DFT results

- trigonal O$_6$ScTeY (P$\bar{3}$1c, #163), n-type conduction: HSE06 with spin–orbit coupling S (600 K, doping 1e+18 cm⁻³) -734 μV K⁻¹, S (600 K, doping 1e+19 cm⁻³) -536 μV K⁻¹, S (600 K, doping 1e+20 cm⁻³) -339 μV K⁻¹, S (600 K, doping 1e+21 cm⁻³) -153 μV K⁻¹
- monoclinic AgCdInS$_3$ (Cm, #8), p-type conduction: r2SCAN with spin–orbit coupling (remark: The undoped crystal's own electrons and holes change the coefficient by 10 μV/K or more up to 10¹⁸ per cm³ at 600 K and up to 10¹⁹ at 900 K, and the second set's often at heavier doping and lower temperature too. Those values, of which some even have their sign reversed, hang on the gap, and on giving electrons and holes the same relaxation time. r2SCAN usually makes a gap too narrow. HSE06 gives these bands a gap of 1.25 eV) S (600 K, doping 1e+18 cm⁻³) 587 μV K⁻¹, S (600 K, doping 1e+19 cm⁻³) 451 μV K⁻¹, S (600 K, doping 1e+20 cm⁻³) 254 μV K⁻¹, S (600 K, doping 1e+21 cm⁻³) 75 μV K⁻¹
- Ba2AlTaO6 (Fm-3m), electrons: r2SCAN with spin–orbit coupling S (600 K, doping 1e+18 cm⁻³) -710 μV K⁻¹, S (600 K, doping 1e+19 cm⁻³) -512 μV K⁻¹, S (600 K, doping 1e+20 cm⁻³) -318 μV K⁻¹, S (600 K, doping 1e+21 cm⁻³) -152 μV K⁻¹
- Ba2HoTaO6 (I4/m), electrons: r2SCAN with spin–orbit coupling S (600 K, doping 1e+18 cm⁻³) -677 μV K⁻¹, S (600 K, doping 1e+19 cm⁻³) -480 μV K⁻¹, S (600 K, doping 1e+20 cm⁻³) -289 μV K⁻¹, S (600 K, doping 1e+21 cm⁻³) -126 μV K⁻¹
- AgRhGeS4 (Imma), electrons: HSE06 with spin–orbit coupling S (600 K, doping 1e+18 cm⁻³) -522 μV K⁻¹, S (600 K, doping 1e+19 cm⁻³) -328 μV K⁻¹, S (600 K, doping 1e+20 cm⁻³) -164 μV K⁻¹, S (600 K, doping 1e+21 cm⁻³) -94 μV K⁻¹
- trigonal Li$_4$P$_2$S$_6$ (P$\bar{3}$m1, #164), n-type conduction: r2SCAN with spin–orbit coupling S (600 K, doping 1e+18 cm⁻³) -666 μV K⁻¹, S (600 K, doping 1e+19 cm⁻³) -468 μV K⁻¹, S (600 K, doping 1e+20 cm⁻³) -275 μV K⁻¹, S (600 K, doping 1e+21 cm⁻³) -107 μV K⁻¹
- tetragonal BLi$_3$N$_2$ (P4$_2$/mnm, #136), n-type conduction: HSE06 with spin–orbit coupling S (600 K, doping 1e+18 cm⁻³) -637 μV K⁻¹, S (600 K, doping 1e+19 cm⁻³) -439 μV K⁻¹, S (600 K, doping 1e+20 cm⁻³) -246 μV K⁻¹, S (600 K, doping 1e+21 cm⁻³) -87 μV K⁻¹
- tetragonal AlAuMg$_2$Se$_4$ (I$\bar{4}$2m, #121), n-type conduction: HSE06 with spin–orbit coupling S (600 K, doping 1e+18 cm⁻³) -363 μV K⁻¹, S (600 K, doping 1e+19 cm⁻³) -177 μV K⁻¹, S (600 K, doping 1e+20 cm⁻³) -55 μV K⁻¹
- La2Ti2O7 (Cmc21), holes: r2SCAN with spin–orbit coupling S (600 K, doping 1e+18 cm⁻³) 784 μV K⁻¹, S (600 K, doping 1e+19 cm⁻³) 585 μV K⁻¹, S (600 K, doping 1e+20 cm⁻³) 387 μV K⁻¹, S (600 K, doping 1e+21 cm⁻³) 193 μV K⁻¹
- orthorhombic Ag$_2$HgS$_2$SnTe$_2$ (Fmm2, #42), p-type conduction: r2SCAN with spin–orbit coupling (remark: The undoped crystal's own electrons and holes change the coefficient by 10 μV/K or more up to 10¹⁹ per cm³ at 300 K, up to 10²⁰ at 600 K and up to 10²⁰ at 900 K, and the second set's often at heavier doping and lower temperature too. Those values, of which some even have their sign reversed, hang on the overlap, and on giving electrons and holes the same relaxation time. r2SCAN can close a real gap. HSE06 gives these bands a gap of 0.29 eV) S (600 K, doping 1e+18 cm⁻³) -7 μV K⁻¹, S (600 K, doping 1e+19 cm⁻³) 36 μV K⁻¹, S (600 K, doping 1e+20 cm⁻³) 207 μV K⁻¹, S (600 K, doping 1e+21 cm⁻³) 94 μV K⁻¹
- rhombohedral Li$_6$O$_6$Te (R$\bar{3}$, #148), n-type conduction: HSE06 with spin–orbit coupling S (600 K, doping 1e+18 cm⁻³) -515 μV K⁻¹, S (600 K, doping 1e+19 cm⁻³) -319 μV K⁻¹, S (600 K, doping 1e+20 cm⁻³) -140 μV K⁻¹
- orthorhombic Cd$_2$O$_4$Sn, n-type conduction: r2SCAN with spin–orbit coupling S (600 K, doping 1e+18 cm⁻³) -367 μV K⁻¹, S (600 K, doping 1e+19 cm⁻³) -181 μV K⁻¹, S (600 K, doping 1e+20 cm⁻³) -56 μV K⁻¹
- monoclinic Bi$_2$O$_2$Sr$_2$Te$_3$ (C2/m, #12), p-type conduction: r2SCAN with spin–orbit coupling (remark: The undoped crystal's own electrons and holes change the coefficient by 10 μV/K or more up to 10¹⁹ per cm³ at 900 K, and the second set's often at heavier doping and lower temperature too. Those values hang on the gap, and on giving electrons and holes the same relaxation time. r2SCAN usually makes a gap too narrow. HSE06 gives these bands a gap of 0.84 eV) S (600 K, doping 1e+18 cm⁻³) 547 μV K⁻¹, S (600 K, doping 1e+19 cm⁻³) 359 μV K⁻¹, S (600 K, doping 1e+20 cm⁻³) 184 μV K⁻¹, S (600 K, doping 1e+21 cm⁻³) 62 μV K⁻¹
- cubic F$_3$Ge (Fm$\bar{3}$m, #225), n-type conduction: HSE06 with spin–orbit coupling S (600 K, doping 1e+18 cm⁻³) -618 μV K⁻¹, S (600 K, doping 1e+19 cm⁻³) -420 μV K⁻¹, S (600 K, doping 1e+20 cm⁻³) -228 μV K⁻¹, S (600 K, doping 1e+21 cm⁻³) -77 μV K⁻¹
- orthorhombic AlMgNO (Pca2$_1$, #29), p-type conduction: HSE06 with spin–orbit coupling S (600 K, doping 1e+18 cm⁻³) 691 μV K⁻¹, S (600 K, doping 1e+19 cm⁻³) 492 μV K⁻¹, S (600 K, doping 1e+20 cm⁻³) 294 μV K⁻¹, S (600 K, doping 1e+21 cm⁻³) 105 μV K⁻¹
- CsAuSe3 (C2/c), electrons: r2SCAN with spin–orbit coupling S (600 K, doping 1e+18 cm⁻³) -525 μV K⁻¹, S (600 K, doping 1e+19 cm⁻³) -333 μV K⁻¹, S (600 K, doping 1e+20 cm⁻³) -183 μV K⁻¹, S (600 K, doping 1e+21 cm⁻³) -98 μV K⁻¹
- tetragonal AlCu$_2$GaS$_4$ (I$\bar{4}$2m, #121), p-type conduction: HSE06 with spin–orbit coupling S (600 K, doping 1e+18 cm⁻³) 662 μV K⁻¹, S (600 K, doping 1e+19 cm⁻³) 465 μV K⁻¹, S (600 K, doping 1e+20 cm⁻³) 273 μV K⁻¹, S (600 K, doping 1e+21 cm⁻³) 125 μV K⁻¹
- rhombohedral Bi$_2$GeS$_4$ (R$\bar{3}$m, #166), p-type conduction: HSE06 with spin–orbit coupling S (600 K, doping 1e+18 cm⁻³) 688 μV K⁻¹, S (600 K, doping 1e+19 cm⁻³) 498 μV K⁻¹, S (600 K, doping 1e+20 cm⁻³) 306 μV K⁻¹, S (600 K, doping 1e+21 cm⁻³) 141 μV K⁻¹
- rhombohedral In$_2$P$_2$Sr (R$\bar{3}$m, #166), n-type conduction: HSE06 with spin–orbit coupling S (600 K, doping 1e+18 cm⁻³) -334 μV K⁻¹, S (600 K, doping 1e+19 cm⁻³) -184 μV K⁻¹, S (600 K, doping 1e+20 cm⁻³) -180 μV K⁻¹, S (600 K, doping 1e+21 cm⁻³) -99 μV K⁻¹
- orthorhombic CdNaSb (Pnma, #62), p-type conduction: HSE06 with spin–orbit coupling S (600 K, doping 1e+18 cm⁻³) 305 μV K⁻¹, S (600 K, doping 1e+19 cm⁻³) 321 μV K⁻¹, S (600 K, doping 1e+20 cm⁻³) 158 μV K⁻¹, S (600 K, doping 1e+21 cm⁻³) 46 μV K⁻¹
- trigonal Ga$_2$Mg$_2$S$_3$Se$_2$ (P$\bar{3}$m1, #164), p-type conduction: r2SCAN with spin–orbit coupling S (600 K, doping 1e+18 cm⁻³) 708 μV K⁻¹, S (600 K, doping 1e+19 cm⁻³) 510 μV K⁻¹, S (600 K, doping 1e+20 cm⁻³) 313 μV K⁻¹, S (600 K, doping 1e+21 cm⁻³) 120 μV K⁻¹
- CaZn7O8 (P3m1), electrons: HSE06 with spin–orbit coupling S (600 K, doping 1e+18 cm⁻³) -417 μV K⁻¹, S (600 K, doping 1e+19 cm⁻³) -226 μV K⁻¹, S (600 K, doping 1e+20 cm⁻³) -77 μV K⁻¹
- Y2CuInS4 (Cmcm), electrons: HSE06 with spin–orbit coupling S (600 K, doping 1e+18 cm⁻³) -593 μV K⁻¹, S (600 K, doping 1e+19 cm⁻³) -396 μV K⁻¹, S (600 K, doping 1e+20 cm⁻³) -207 μV K⁻¹, S (600 K, doping 1e+21 cm⁻³) -50 μV K⁻¹
- Sn2SiS4 (P21/c), holes: HSE06 with spin–orbit coupling S (600 K, doping 1e+18 cm⁻³) 692 μV K⁻¹, S (600 K, doping 1e+19 cm⁻³) 494 μV K⁻¹, S (600 K, doping 1e+20 cm⁻³) 300 μV K⁻¹, S (600 K, doping 1e+21 cm⁻³) 114 μV K⁻¹